Calculated properties

Task: estimate the r2SCAN+rVV10 result for a 2D sheet of SnPbSe$_2$ (parallel-stacked bilayer, Pb on top of Sn) (remark: doubtful).
Answer: vacuum work function 5.4 eV

In the lab, HgS (F-43m) shows a C11 of 81.3 GPa (β, 300 K), a C12 of 62.2 GPa (cubic) and a C44 of 26.4 GPa (β, 300 K).
Q: What does SG4 give for β-HgS in F-43m?
A: The G$_{VRH}$ is 15.56 GPa, the Young's modulus E in the Hill approximation is 42.93 GPa, the C11 is 70.14 GPa, the C12 is 54.03 GPa, the C44 is 24.14 GPa and the Voigt-Reuss-Hill Poisson ratio ν$_{VRH}$ is 0.380.